According to r2SCAN+SOC, the (110) surface plane of Pd3Sc2Y (space group P4/mmm, #123) (film 9.4 angstroms in thickness) has a mean density of states in a window of roughly ±0.2 eV centred on EF of 0.559 states/eV per atom.
According to vdW-DF-C09, a nanosheet of Mo2O11TaV (space group R3m, #160) (2L) (remark: doubtful) has an ionization potential (IP) of 8.50 eV.
At the PBEsol level, the (11-20) surface plane of CN3Nb2Zr2 (space group R3m, #160) (film 6.4 angstroms in thickness) shows a mean density of states in a window of roughly ±0.2 eV centred on EF of 0.496 states/eV per atom.
At the HSE06 level, the (100) surface of YAu (space group Cmcm) (7.4 Å film) shows an electron work function of 3.20 eV.
According to r2SCAN+D3(BJ)-ATM, the (11-20) surface plane of ordered InP0.75As0.25 (space group P3m1, #156) (film 10.5 angstroms in thickness) has an EA of 3.89 eV.
According to OFR2, Ru7Rh5 (space group P3m1) has a mean density of states in a window of roughly ±0.4 eV centred on EF of 1.041 states/eV per atom.
According to HSE06, the (11-20) surface of Ba2PtAl (space group R3m) (8.9 Å film) (remark: doubtful: it includes the strain energy of another functional's geometry) has a surface energy σ of 0.45 J m⁻².
According to PBEsol, the (101) surface plane of NiRu4Y5 (space group P4/mmm, #123) (film 9.9 angstroms in thickness) has a surface energy σ of 2.07 J m⁻².
According to PBEsol, AgAu3 (space group Cmmm, #65) has a mean density of states in a window of roughly ±0.4 eV centred on EF of 0.266 states/eV per atom.
According to r2SCAN, a neutral Cl interstitial in MnCl4 (space group P2/c) (30-atom cell) has a total magnetization of the cell of 19 μB and a maximum spin magnetic moment on a single atom of 3.632 μB.
According to r2SCAN, a (001) film of Pt6Ni2Al (about 8 Å thick (on the ordered crystal's own axes), with Ir for the outermost Pt) (remark: doubtful) has an electron work function of 5.11 eV.
According to r2SCAN, a neutral vacancy on the O sublattice (next to 1 V) in AsO8VY2 (space group I-4m2, #119) (supercell of 36 atoms) has an average outward displacement of the defect's nearest neighbors of 0.139 Å and a maximum host-atom displacement Δr_max of 0.156 Å.